DFT results

We ran HSE06 on NaTaO3 (Pm-3m) (on the lattice of NaUO3) and found that its calculated smallest direct gap is 3.748 eV. Experiment gives unstrained NaTaO3 (perovskite, Pnma) a band gap of 4.0 eV (approximate).
When Cd2Sn2SiO8 (C2/m) (at 5 GPa) is calculated with PBEsol+D3, the calculated smallest direct gap is 1.000 eV.
When rhombohedral Sb2Se2Te (R3m, no. 160) ([11-20], [1-100] shear strain component = +2.25%) is calculated with rev-vdW-DF2, the calculated smallest direct gap is 0.312 eV.
When monoclinic InAlCl6 (C2, no. 5) (+0.5% uniaxial strain parallel to [100]) is calculated with HSE06+D3, the calculated smallest direct gap is 5.407 eV, the median energy of the optical transitions is 11.01 eV, the energy relative to the unstrained cell is 0.058 meV/atom and the uniaxial stress, positive in tension is 0.226 GPa.